Within r2SCAN meta-GGA, KZn2AlS4 [I-42m] is found to have a heat of formation of -1.11 eV per atom.
rhombohedral Al3GaInP5 [R3m, #160] was studied in GGA-PBEsol, where its S-wave velocity of the polycrystalline material equals 3.645 km s⁻¹ and its Debye temperature ΘD from the average sound velocity equals 435.7 K.
Within r2SCAN meta-GGA, monoclinic GeSi7Zr4 [Cm, #8] is found to have a calculated E_gap of 0.00 eV.
Within BEEF-vdW, tetragonal Al2HfN4Zn [I-42m, #121] is found to have an atomic volume of 12.2 Å³/atom.
cubic Ba2O6SrW [Fm-3m, #225] (on the lattice of Ba2SrSeO6) was studied in r²SCAN+D3(BJ)-ATM, where its static dielectric constant equals 39.8.
tetragonal CuIn4Ni [P4/mmm, #123] (on the lattice of NiAgIn4) was studied in GGA-PBEsol (remark: without LO-TO splitting), where its maximum zone-center phonon frequency (no LO-TO splitting) equals 167 cm-1.
tetragonal GeInZn5 [P4/mmm, #123] was studied in r2SCAN meta-GGA, where its ρ equals 6.954 g/cm3, its avg. NN distance rNN equals 2.691 Å, its unit-cell parameter a equals 4.070 Å, its lattice parameter c equals 7.414 Å and its first-shell ⟨d⟩ at the Zn site equals 2.907 Å.
rhombohedral MgPb3Se2Te2 [R3m, #160] was studied in HSE06 hybrid DFT, where its ρ equals 7.395 g/cm3, its avg. NN distance rNN equals 3.031 Å, its unit-cell parameter a equals 4.363 Å, its lattice parameter c equals 43.28 Å and its mean distance d_avg of the 6 nearest atoms from the Mg site equals 2.942 Å.